Computed values

A two-dimensional crystal of Th2S2SeH2 [R-3m] (3 ML) was studied in HSEsol (remark: doubtful: the result may have an error that comes from the set-up or the analysis), where its CBM effective mass equals 0.60 m_e.

A two-dimensional crystal of CoI3 [C2/m] (1 ML) was studied in r2SCAN+rVV10 (remark: doubtful), where its CBM effective mass equals 7.11 m_e.